scattering in proportion to the density of states in r2SCAN with spin-orbit coupling predicts that full-Heusler Fe2TiGe in Fm-3m (temperature: 600, doping: 21) has a S (n-type, 10²¹ cm⁻³, 600 K, 1/τ ∝ DOS) of -215 μV K⁻¹ and a Seebeck coefficient at 600 K and a hole concentration of 10²¹ cm⁻³ with a scattering rate proportional to the density of states of 16 μV K⁻¹.
Boltzmann transport with scattering in proportion to the density of states (r2SCAN's bands fitted to HSE06's, with spin-orbit coupling) gives Li3Hf3Ta2Co5Ge5 in C2 (temperature: 600, bands: hse06, doping: 21) a S (n-type, 10²¹ cm⁻³, 600 K, 1/τ ∝ DOS) of -101 μV K⁻¹ and a Seebeck coefficient at 600 K and a hole concentration of 10²¹ cm⁻³ with a scattering rate proportional to the density of states of 129 μV K⁻¹.
Boltzmann transport with scattering in proportion to the density of states (r2SCAN's bands fitted to HSE06's, with spin-orbit coupling) predicts that orthorhombic GeS has a S (n-type, 10²¹ cm⁻³, 600 K, 1/τ ∝ DOS) of -65 μV K⁻¹ and a Seebeck coefficient at 600 K and a hole concentration of 10²¹ cm⁻³ with a scattering rate proportional to the density of states of 57 μV K⁻¹.
Boltzmann transport with scattering in proportion to the density of states (r2SCAN's bands fitted to HSE06's, with spin-orbit coupling) predicts that Li3ScTi4Co2Ni3Ge5 in C2 has a S (n-type, 10²¹ cm⁻³, 600 K, 1/τ ∝ DOS) of -74 μV K⁻¹ and a Seebeck coefficient at 600 K and a hole concentration of 10²¹ cm⁻³ with a scattering rate proportional to the density of states of 121 μV K⁻¹.